Crystal	Case	Theory	Remark	W 4f7/2 core-level binding energy relative to EF (calibrated against one experimental peak) [eV]	Binding energy offset of the tungsten 4f7/2 photoemission peak from the substrate's own peak [eV]
W(110) with half a monolayer of O adsorbed at three-fold hollows in a (2×1) pattern	surface W atom (bonded to O and 10 W, and to Si of the adsorbate; 1.1 Å below the adsorbate-free surface's top heavy atom) beside the adsorbed product of the step SiH3(NiPr2) → SiH3* + NiPr2*, θ = 0.88 nm⁻²	PBEsol ΔSCF on r2SCAN+rVV10 geometries	its lab check passed, but had no case like this; the product may have lower forms	31.31	-0.08